Ni2PdBi4 [C2/m]
functional: DFT-r2SCAN
formation energy per atom: -0.1 eV/atom

orthorhombic In1 Mg5 Sc6 [No. 65]
functional: DFT-r2SCAN
formation energy per atom: -0.1 eV/atom

Mg3Zr2In3 [Pmmm]
functional: DFT-r2SCAN
formation energy per atom: -0.3 eV/atom

hexagonal Co1 Mg1 Y1 [No. 189]
functional: DFT-r2SCAN
formation energy per atom: 0.0 eV/atom

Gd2Co7 [P63/mmc]
functional: DFT-r2SCAN
formation energy per atom: -0.1 eV/atom

triclinic F4 Sn1 Zn1 [No. 2]
functional: DFT-r2SCAN
formation energy per atom: -2.5 eV/atom

rhombohedral F6 Na2 Pu1 Tl1 [No. 146]
functional: DFT-r2SCAN
formation energy per atom: -3.2 eV/atom

cubic F12 K1 Li4 Pd3 [No. 204]
functional: DFT-r2SCAN
formation energy per atom: -2.3 eV/atom

orthorhombic As4 Rh4 Sr3 [No. 47]
functional: DFT-r2SCAN
formation energy per atom: -0.9 eV/atom

tetragonal Mo1 Na4 O5 [No. 79]
functional: DFT-r2SCAN
formation energy per atom: -2.1 eV/atom

orthorhombic Co1 Ge6 Y2 [No. 38]
functional: DFT-r2SCAN
formation energy per atom: -0.5 eV/atom

triclinic Ag2 Au1 F8 Hg1 [No. 2]
functional: DFT-r2SCAN
formation energy per atom: -1.3 eV/atom